Computed values

* Ca2MgSi2O7 (P21/c): r²SCAN splitting of the top two valence bands 0.00 eV